DFT results

According to r²SCAN, ThCoGe2 in Cmcm (remark: the magnetic order is undecided) has a magnetic moment of 0.22 μB/atom.

According to r²SCAN, SnNi4Mg in F-43m has a K0 of 153 GPa.

At the r²SCAN level, AgPt2P in Cmcm shows a mean atomic volume of 17.8 Å^3/atom.

At the r²SCAN+rVV10 level, InCdCl3(001) in Pnma shows a γ_surf of 0.18 J/m^2.